Computed values

r²SCAN, with a whole hole run on UTaC2 [R-3m], element: C, hole: whole finished: cross-section σ at the first carbon K-edge NEXAFS peak with a full 1s hole = 2.486 Mb